Calculated properties

We ran HSE06 on Fe2Pd3Ni7 (Cmmm) (remark: doubtful: it includes the strain energy of another functional's geometry) and found that its energy of mixing from Fe5Ni7 and Pd5Ni7 in the Cmmm structure is -62.57 meV/atom.